Calculated properties

## PtSi3As2 (P1)
r²SCAN results
formation energy from the elements: -0.33 eV per atom

## trigonal Ba₂CoPtO₆ (P3̄m1)
r²SCAN+U results
formation energy from the elements: -1.87 eV per atom

## Ta2Se (P4/nmm)
r²SCAN+rVV10 results
formation energy from the elements: -0.54 eV per atom

## Rb6Au2I3Br (C2/m)
r²SCAN+rVV10 results
formation energy from the elements: -1.23 eV per atom

## monoclinic BiCuO₂ (C2/m)
r²SCAN results
formation energy from the elements: -0.92 eV per atom

## perovskite LaPdO₃
r²SCAN results
formation energy from the elements: -2.15 eV per atom

## KP4N7 (Pnma)
r²SCAN results
formation energy from the elements: -0.65 eV per atom

## monoclinic Sr₂ScMoO₆ (P2₁/c)
r²SCAN+U results
formation energy from the elements: -3.12 eV per atom